| Crystal | Space group | Theory | Result |
|---|---|---|---|
| tetragonal ZnRh2Ru | P4/mmm | r²SCAN | nearest neighbours (Rh–Zn) 2.65 Å; nearest neighbours (Ru–Rh) 2.65 Å |
| hexagonal PdBa6Sb2 | P-62m | r²SCAN+rVV10 | quadrupole coupling size (Sb) 21.1 MHz; highest NQR line (Sb) 6.33 MHz |